Q: What does PBEsol+DMFT give for CoAg₃Al₄ [No. 21]?
A: The calculated energy gap is 0.0 eV.

Task: estimate the HSE06 hybrid DFT result for Rb₂KRhCl₆ [No. 164].
Answer: calculated largest eigenvalue gap in the neighborhood of the Fermi level 3.637 eV and calculated highest occupied to lowest unoccupied eigenvalue gap 3.637 eV

Task: estimate the r2SCAN meta-GGA result for ScHfZr₅Ti [No. 38].
Answer: calculated energy gap 0.0 eV

Q: What does GGA-PBEsol give for MnCo₃B₂ [No. 42]?
A: The cell volume per atom is 9 Å³/atom.

Q: What does DFT-LDA give for a neutral La vacancy (next to 2 Ge and 4 Se) in La5GeSe4 [I4/m] (30-atom cell, from the pure elements) (remark: doubtful: it includes the strain energy of another functional's geometry)?
A: The formation enthalpy is 3.6 eV.

Q: What does vdW-DF2 give for a neutral W vacancy in WMn2Si [P4/mmm] (32-atom cell) (remark: doubtful)?
A: The total spin moment per cell is 6.074 Bohr magnetons.

Q: What does r2SCAN meta-GGA give for the (110) surface of MgVCo₂ [No. 123] (4.0-Å-thick slab) (remark: doubtful)?
A: The nearest-neighbor distance averaged over all atoms is 2.390 Å, the separation of the film's two opposite outermost atomic planes is 2.501 Å and the shortest nearest-neighbor distance is 2.289 Å.

Q: What does r2SCAN+D3(BJ)-ATM give for the (110) surface of Sr₃YZn₄ [No. 123] (13.2-Å-thick slab)?
A: The DOS within ~0.2 eV of EF is 0.802 states/eV per atom.